DFT results

Q: What does r²SCAN give for CeNi$_{2}$ [Fd-3m, no. 227]?
A: The plasma frequency is 2.92 eV, the rms Fermi velocity is 1.86 ×10⁵ m/s and the resistivity times mean free path is 11.4 ×10⁻¹⁶ Ω m².

Q: What does r²SCAN give for Cu$_{4}$Zn$_{5}$Si [C2/m, no. 12]?
A: The volume is 13.5 Å³/atom.

Q: What does r2SCAN+rVV10 give for AcZnI [P-3m1, no. 164]?
A: The nearest neighbours (Zn–Zn) is 2.61 Å, the nearest neighbours (Zn–Ac) is 3.29 Å and the nearest neighbours (Ac–I) is 3.43 Å.

Q: What does r²SCAN give for La$_{2}$AgAuZn$_{4}$ [Amm2, no. 38]?
A: The field gradient Vzz (Ag) is 11.3 ×10²¹ V/m² and the field gradient's asymmetry (Ag) is 0.38.

Task: estimate the HSE06 result for Nb9O21(PO4) [I-4].
Answer: theoretical least direct gap 3.88 eV and theoretical band gap with spin-orbit coupling 3.69 eV

Q: What does r2SCAN+rVV10 give for Ca$_{2}$Sc$_{3}$Bi$_{4}$ [P2$_{1}$/c, no. 14]?
A: The log moment slope with log volume is 0.28 and the hydrostatic bulk modulus is 54.7 GPa.

Task: estimate the r²SCAN result for ScW$_{2}$Mn$_{9}$ [C2, no. 5].
Answer: elastic constant (C46) 3.1 GPa

Task: estimate the r2SCAN shifted to the HSE06 gap result for KScS$_{2}$ [P6$_{3}$/mmc, no. 194].
Answer: onset of direct absorption at 1 per μm 3.70 eV, theoretical onset above band gap 0.85 eV, onset of direct absorption at 10 per μm 3.73 eV, direct absorption at 589 nm 0.00 per μm and efficiency of an ideal solar cell 0.5 μm thick by direct absorption 0.4 %

Q: What does r2SCAN+rVV10 give for C$_{11}$H$_{18}$N$_{6}$ [P-1, no. 2]?
A: The electrons per atom (filled shells, C 2p) is 2.7, the band centre from the valence band top (filled shells, C 2p) is -5.90 eV, the electrons per atom (filled shells, H 1s) is 0.7, the band centre from the valence band top (filled shells, H 1s) is -5.91 eV, the electrons per atom (filled shells, N 2p) is 3.5 and the band centre from the valence band top (filled shells, N 2p) is -4.28 eV.

Q: What does r2SCAN+rVV10 give for CsBiMgSe3 [P21/m]?
A: The field gradient Vzz (Cs) is -4.62 ×10²¹ V/m², the field gradient's asymmetry (Cs) is 0.86, the quadrupole coupling size (Cs) is 0.383 MHz, the highest NQR line (Cs) is 0.076 MHz, the field gradient Vzz (Bi) is -11.3 ×10²¹ V/m² and the field gradient's asymmetry (Bi) is 0.17.

Q: What does r²SCAN give for ScRuGa2 [P21/m]?
A: The shear modulus is 53.7 GPa, the Young's modulus is 141 GPa, the Poisson ratio is 0.31, the density is 7.24 g/cm³, the hydrostatic bulk modulus is 126 GPa and the universal anisotropy index is 0.73.

Q: What does r2SCAN+rVV10 give for Y6Ge3TeSe2 [C2/m]?
A: The formation energy is -1.56 eV/atom.